r2SCAN predicts that V5Mn6Ge (space group Cmmm) has an average V Bader charge of 0.59 e, an average Mn Bader charge of -0.34 e and an average Ge Bader charge of -0.89 e.

r2SCAN+rVV10 predicts that Ga2Sn2Bi (space group P4/mbm) has an average Ga Bader charge of 0.03 e, an average Sn Bader charge of -0.02 e and an average Bi Bader charge of -0.02 e.

r2SCAN predicts that SrRuGa3 (space group C2/m) has an average Sr Bader charge of 1.33 e, an average Ru Bader charge of -0.94 e and an average Ga Bader charge of -0.13 e.

r2SCAN+rVV10 predicts that La8Sb3AsTe4 (space group R-3m) has an average La Bader charge of 1.56 e, an average Sb Bader charge of -1.71 e, an average As Bader charge of -1.82 e and an average Te Bader charge of -1.39 e.